According to HSE06, the (Y_Al + Mg_Al) complex in 2H-AlN (charge 0, spin 1/2, about Cs symmetry, nucleus: Al with 4 N at 1.85 to 1.88 Å, 1.87 Å from the atom with the most spin, mean of 2 alike) has a ²⁷Al quadrupolar coupling constant of -5.21 MHz, a nuclear quadrupole coupling asymmetry η of 0.89, a net spin within the atom's Voronoi cell of -0.004 electrons, a PAW-sphere s spin population of the atom of -0.003 electrons, a l = 1 component of the spin population in the atom's PAW sphere of -0.006 electrons and a d-projected spin magnetization within the atom's PAW sphere of 0.003 electrons.
At the HSE06 level, F on O's site next to F on O's site in α-Al2O3 (R-3c) (charge -1, spin 1/2, about C1 symmetry, nucleus: Al with 5 O at 1.89 to 2.07 Å, 2.61 Å from the atom with the most spin) (remark: this charge is never the stable one) shows a ²⁷Al quadrupolar coupling constant of -8.40 MHz, a nuclear quadrupole coupling asymmetry η of 0.49, a net spin within the atom's Voronoi cell of 0.186 electrons, a PAW-sphere s spin population of the atom of 0.062 electrons, a l = 1 component of the spin population in the atom's PAW sphere of 0.045 electrons and a d-projected spin magnetization within the atom's PAW sphere of 0.009 electrons.